DFT results

[HSE06 on r2SCAN geometries] amorphous InGaZnO4 of low density (5.53 g/cm³), O atom (bonded to 1 In, 1 Ga and 1 Zn at 1.86 to 2.08 Å), defect-free, quenched sample 6 (remark: such values missed their lab check; a learned potential made the glass): NQCC C_Q for ¹⁷O = 5.14 MHz
[rev-vdW-DF2] HNEtMe adsorbed on bare Ru(0001), coverage 0.99 per nm², intact (remark: the same calculation in r2SCAN+rVV10 missed its lab check): energy of adsorption, negative when adsorption is favorable = -1.42 eV
[ωB97X-D3(BJ)] gaseous Co(OH), name: hydroxocobalt: harmonic frequency 1 of 3 (lowest to highest) = 647 cm⁻¹, harmonic frequency 2 of 3 (lowest to highest) = 700 cm⁻¹, harmonic frequency 3 of 3 (lowest to highest) = 3866 cm⁻¹
[r2SCAN on r2SCAN+rVV10 geometries] α-cristobalite SiO2(101) with 4.9 single silanols per nm², O atom (in C9H17HfN2O3; bonded to C and O) of the adsorbed product of the step O-Hf(C5H5)(NMe2)2* + O3 → O-Hf(NMe2)2(C5H5O3)* (earlier: HfCp(NMe2)3 binds at O-H and loses NMe2 as HNMe2), coverage 0.61 per nm² (remark: the product may have lower forms): atoms-in-molecules (AIM) charge on O in the ground state = -0.57 e
[optB88-vdW//rev-vdW-DF2] the reaction CH3C* → CH3* + C* on Co(0001) (remark: not checked against measurements): reaction energy for separately adsorbed reactants and products = 0.80 eV
[B2GP-PLYP-D3(BJ)//ωB97X-D3(BJ)] gas-phase dissociative electron attachment e⁻ + Rh(PMe3) → Rh⁻ + PMe3 (remark: not checked against measurements; an atom's spin-orbit lowering may be too small): 0 K thermochemical threshold energy = 1.46 eV
[r2SCAN meta-GGA] amorphous InGaZnO_x (In/Ga/Zn molar ratio 2/1/1), O atom (neighbours In at 2.06 Å (which has 5 O), In at 2.13 Å (4 O), In at 2.25 Å (6 O), In at 2.38 Å (5 O); 2.56 Å from the defect) at interstitial H (charge -1; as H on metal; nearest metals In at 1.9 Å, In at 2.0 Å, Ga at 3.2 Å, Ga at 3.3 Å and In at 3.3 Å) (remark: such values missed their lab check; a learned potential made the glass; usually not the lowest form at this charge): NQCC C_Q for ¹⁷O = 1.53 MHz, EFG asymmetry parameter η = 0.26
[PBE0-D3(BJ)//ωB97X-D3(BJ)] dissociative electron attachment to gas-phase CF3COOH forming HOCO⁻ and CF3, parent molecule: trifluoroacetic acid (remark: not checked against measurements): 0 K thermochemical threshold energy = 2.43 eV
[r2SCAN+rVV10 with HSE06 band edges] In3AlAs4 (P-43m), Sb at the As position, an ordered alloy, in the growth that favours it most, with chemical potentials relative to the elements of 0 eV for Sb and -0.32 eV for As (remark: not checked against measurements): defect formation energy of the 0 charge state for EF at the valence band edge = 0.28 eV, defect formation energy E^f for a mid-gap Fermi level = 0.28 eV
[ωB97M-V//r2SCAN+rVV10] amorphous Al2O3 with 7.2 OH per nm², reaction triazole* → triazole at a full inhibitor layer of 1,2,4-triazole (bound by triazole + OH* → C2H2N3* + H2O; 2.7 per nm²), 1.11 nm² cell (remark: r2SCAN+rVV10 missed its lab check on layers' densities and losses; one patch of a glass that a learned potential made; the slab has a lower form): ΔEr (products adsorbed on the surface) = 0.51 eV, energy of reaction to the separated products = 1.85 eV, reaction energy for desorption of the gaseous product = 1.35 eV
[HSE06 (partly with r2SCAN force constants) + T-matrix and Boltzmann transport] C (Fd-3m), Cu at a substitutional site, neutral, 3 unpaired electrons, 1e20 defects/cm³ (remark: the same calculation in r2SCAN missed its lab check; leaves out scattering by the defect's spin or reorientation; from a small supercell, whose images affect the defect strongly): defect contribution to the mean phonon scattering rate at 4 THz = 2.0 ns⁻¹, defect contribution to the mean phonon scattering rate at 6 THz = 82 ns⁻¹, defect contribution to the mean phonon scattering rate at 8 THz = 260 ns⁻¹, defect contribution to the mean phonon scattering rate at 12 THz = 50 ns⁻¹, defect contribution to the mean phonon scattering rate at 16 THz = 95 ns⁻¹, defect contribution to the mean phonon scattering rate at 24 THz = 110 ns⁻¹
[HSE06 on r2SCAN geometries] Fd-3m Si_(1−x)N_x with x = 1.56% (7.7×10²⁰ substitutional N atoms per cm³), periodic array of neutral dopants, at the undoped r2SCAN lattice, site symmetry 3m, no spin-orbit coupling (remark: not checked against measurements; another form is close in energy, and other methods may prefer it): ΔE on doping of the lowest split CBM level (minority spin) = -0.118 eV, weight of the conduction band minimum (CBM) state in its lowest split level, minority spin = 53 %, doping-induced shift of the second-lowest level of the split conduction band edge (minority spin) = 0.139 eV, minority-spin spectral weight carried by the second-lowest level arising from the splitting of the conduction band minimum (CBM) = 21 %, shift on doping of the third-lowest level into which the conduction band edge splits (minority spin) = 0.338 eV, spectral weight of the third-lowest level into which the conduction band edge splits (minority spin) = 22 %